Simulation summary

compound & case & functional & remark & result \\
\hline
surface decomposition of SiHF* to SiF* + H* on the Si termination of Mo$_{5}$Si$_{3}$(110) & - & RPBE//rev-vdW-DF2 & the barrier may be too low, as DFT didn't follow the whole path & barrier height from the adsorbed reactant to the transition state 0.49 eV \\
reaction Hf(NH2)Cp2Cl* → Hf(NH2)Cp2* + Cl* on Hf/N-terminated HfN(100) & - & optB88-vdW//rev-vdW-DF2 & the same calculation in rev-vdW-DF2 missed its lab check & barrier height from the adsorbed reactant to the transition state 0.26 eV \\
reaction Si(CH3)(N(C(CH3)(NCH3))(CH3))* → SiN(C(CH3)(NCH3))(CH3)* + CH3* on Ni(111) & - & rev-vdW-DF2 & this method missed its lab check & barrier height from the adsorbed reactant to the transition state 1.12 eV \\
reaction Rh(MeCp)(chd)* → Rh(MeCp)* + chd* on Rh(111) precovered with 5.7 NH per nm² & 1.57 nm² cell, chd: 1,3-cyclohexadiene & RPBE//rev-vdW-DF2 & DFT didn't follow the whole path; the reactant is unbound in this method, so this means little & barrier height from the adsorbed reactant to the transition state 1.60 eV \\
the reaction CHCHNH* → CHCHN* + H* on Al-terminated NiAl(100) & - & rev-vdW-DF2 & this method missed its lab check & barrier height from the adsorbed reactant to the transition state 1.35 eV \\
the reaction Ru(cymene)(tmm)* → Ru(tmm)* + cymene* on Ru(0001) precovered with 1.9 tmm per nm² & 1.59 nm² cell, cymene: p-cymene, tmm: trimethylenemethane & optB88-vdW//rev-vdW-DF2 & the same calculation in rev-vdW-DF2 missed its lab check on clean surfaces' barriers; DFT didn't follow the whole path & barrier height from the adsorbed reactant to the transition state 1.34 eV; E$_{TS}$ − E(gas-phase reactant) 0.05 eV \\
the reaction Ti(N(CH3)2)3(Cp)* → Ti(CH3NCH2)(N(CH3)2)2(Cp)* + H* on Si-terminated C54-TiSi2(111) precovered with 4.4 I per nm² & 1.82 nm² cell & r2SCAN+rVV10//rev-vdW-DF2 & the same calculation in rev-vdW-DF2 missed its lab check on clean surfaces' barriers & barrier height from the adsorbed reactant to the transition state 0.74 eV; E$_{TS}$ − E(gas-phase reactant) 0.14 eV \\
the reaction BH3* → BH2* + H* on Ir(111) precovered with 7.8 Cl per nm² & 1.03 nm² cell & r2SCAN+rVV10//rev-vdW-DF2 & the same calculation in rev-vdW-DF2 missed its lab check on clean surfaces' barriers; the layer rearranges into a higher form than its reference, and a lower one may exist; the search may have missed a lower arrangement of the layer; the saddle is mainly another motion than the bond's breaking; further bonds break past the saddle & barrier height from the adsorbed reactant to the transition state 0.15 eV \\
SiHI$_{2}$* dissociation into SiI$_{2}$* and H* on Si-terminated Mo$_{3}$Si(110) with 14.8 preadsorbed N atoms per nm² & cell cross-section 1.35 nm^2 & optB88-vdW//rev-vdW-DF2 & the same calculation in rev-vdW-DF2 missed its lab check on clean surfaces' barriers; the surface itself rearranges; the layer rearranges into a lower form than its reference; the layer has a lower arrangement that the search missed; counts from the reactant's rearranged layer; the top may be too high, as its layer is in a higher form than the reactant's; may include a further rebuilding of the surface; the top lies below the separated reactants or products & barrier height from the adsorbed reactant to the transition state 0.29 eV \\
surface reaction CHC(C)CC_ads → CCCC_ads + CH_ads at the Al/Ru-terminated (110) surface of RuAl & - & rev-vdW-DF2 & this method missed its lab check & barrier height from the adsorbed reactant to the transition state 0.38 eV \\
the reaction SiH3N(CH3)2* → SiH2N(CH3)2* + H* on Si-terminated tetragonal MoSi2(112) precovered with 6.5 Br per nm² & 1.24 nm² cell & RPBE//rev-vdW-DF2 & the surface itself rearranges; the layer rearranges into a higher form than its reference, and a lower one may exist; the layer has a lower arrangement that the search missed; the reactant is unbound in this method, so this means little & barrier height from the adsorbed reactant to the transition state 0.35 eV \\
N$_{2}$H$_{4}$* dissociation to NH$_{2}$NH* + H* on CH$_{2}$CHCHCH$_{2}$/Mo(110) with 1.8 CH$_{2}$CHCHCH$_{2}$ species/nm² & cell cross-section 1.12 nm^2 & r2SCAN+rVV10//rev-vdW-DF2 & the same calculation in rev-vdW-DF2 missed its lab check on clean surfaces' barriers; the layer has a lower arrangement that the search missed & barrier height from the adsorbed reactant to the transition state 0.50 eV; reverse reaction barrier with respect to separately adsorbed products 2.06 eV; coverage-induced shift of the transition-state energy from its clean-surface value, both relative to the gas phase 0.28 eV \\
reaction cyclo[C(CCH2)CCHCHCH]* → cyclo[CCCHCHCH]* + CH2C* on Co/Si-terminated CoSi2(110) & - & optB88-vdW//rev-vdW-DF2 & the same calculation in rev-vdW-DF2 missed its lab check; the barrier may be too low, as DFT didn't follow the whole path & barrier height from the adsorbed reactant to the transition state 1.80 eV \\
the reaction SiH2Cl2* → SiH2Cl* + Cl* on Ru/Si-terminated CsCl-type RuSi(110) precovered with 16.5 Ru per nm² & 0.97 nm² cell & optB88-vdW//rev-vdW-DF2 & the same calculation in rev-vdW-DF2 missed its lab check on clean surfaces' barriers; the program warned about an electronic state; an adsorbed state may be short-lived; it may split as it lands; the surface itself rearranges; a lower path, on which other bonds change too, may exist; the path may rise further; only an estimate, as no saddle converged & barrier height from the adsorbed reactant to the transition state 0.46 eV \\
dissociation step Mo(NH$_{2}$)I$_{4}$(ad) → MoI$_{4}$(ad) + NH$_{2}$(ad) on β-Mo$_{2}$N(001) with mixed Mo/N termination & - & r2SCAN+rVV10//rev-vdW-DF2 & the same calculation in rev-vdW-DF2 missed its lab check; close to its periodic image, so may depend on the cell's size; only an estimate, as no saddle converged; a reactant or product has no intact minimum; further bonds break past the saddle & barrier height from the adsorbed reactant to the transition state 0.73 eV \\
reaction AlH2(Me-amd)* → AlH(Me-amd)* + H* on Al-terminated Ni2Al3(10-11) & Me-amd: N,N'-dimethylacetamidinate & RPBE//rev-vdW-DF2 & - & barrier height from the adsorbed reactant to the transition state 0.50 eV; E$_{TS}$ − E(gas-phase reactant) -0.74 eV \\